Simulation summary

Q: What does GGA-PBE give for tetragonal HgZn$_{3}$S$_{4}$ in P-4m2 ((001) biaxial strain, ε = +2.4%)?
A: The calculated smallest direct gap is 1.222 eV.

In the lab, Ge3N4 (phase not stated) shows a static permittivity of 6.5 (film).
Q: What does GGA-PBEsol give for trigonal germanium nitride in P31c ((0001) biaxial strain, ε = -1.6%)?
A: The static permittivity is 10.0.

Q: What does LAK give for an atomically thin sheet of CdZnF$_{4}$ (uniaxially strained by +3.6% along a shortest lattice vector)?
A: The electron affinity is 4.47 eV.

Q: What does r²SCAN give for trigonal RuCo in P3m1 ((0001) biaxial strain, ε = -2%) (remark: doubtful)?
A: The energy relative to the unstrained cell is 18.18 meV/atom and the mean in-plane stress, positive in tension is -12.10 GPa.